Computed values

MgMnO$_3$ (space group R$\bar{3}$), metal: Mg
functional: r2SCAN+U
reduction limit against Mg: 2.46 V
capacity for Mg of the first step of reduction: 105 mAh/g
oxidation limit against Mg: 3.17 V
capacity for Mg of the first step of oxidation: 140 mAh/g